Computed values

GeSi$_2$N$_4$ (space group Cc), +1% strain along [010], no Poisson relaxation | GFN1-xTB (tight binding) (remark: doubtful) | directionally averaged hole effective mass (harmonic mean) 2.799 m_e